We ran WC on Mo1 S3 Se1 V1 [P3m1, trigonal] and found that its total magnetic moment per atom is 0.09 Bohr magnetons per atom.
When MnFePtNi9 intermetallic [P4mm, tetragonal] is calculated with PBEsol, the total magnetic moment per atom is 0.99 Bohr magnetons per atom.
We ran r2SCAN on Cs2Ni2Cl3I3 [Cm] (spins alternating (001) planes) and found that its total magnetic moment per atom is 0.00 Bohr magnetons per atom.
When niobium tungsten vanadium oxide (Nb2WVO8) [Cmm2, orthorhombic] (under biaxial strain of -1.5% in the (001) plane) is calculated with PBEsol, the total magnetic moment per atom is 0.20 Bohr magnetons per atom.
We ran PBE+U on C2 Cd1 Mn1 O6 [R-3, rhombohedral] and found that its total magnetic moment per atom is 0.00 Bohr magnetons per atom.
In the lab, MnFe2Si (Fm-3m) shows a saturation moment per atom of 0.583 μB (L2_1). When full-Heusler MnFe2Si is calculated with PBE, the total magnetic moment per atom is 0.75 Bohr magnetons per atom.
We ran PBEsol+U on KCoO2 [I-4] (+1.5% biaxial strain in the (001) plane) and found that its total magnetic moment per atom is 0.00 Bohr magnetons per atom.
When FeSn2 [Fmmm] is calculated with PBEsol, the total magnetic moment per atom is 0.00 Bohr magnetons per atom.
When La2CrVO6 [P4/mmm] is calculated with PBE (remark: doubtful), the total magnetic moment per atom is 0.32 Bohr magnetons per atom.
We ran PBEsol on lithium vanadium selenide (Li2VSe2) [P-4m2, tetragonal] (spins antiparallel between neighbouring (110) planes) and found that its total magnetic moment per atom is 0.00 Bohr magnetons per atom.
When Nd2V2O7 [Fd-3m] is calculated with PBEsol, the total magnetic moment per atom is 0.73 Bohr magnetons per atom.
When Lu2IrNi intermetallic [Fm-3m, cubic] (constrained to the Dy2IrNi lattice) is calculated with r2SCAN, the total magnetic moment per atom is 0.00 Bohr magnetons per atom.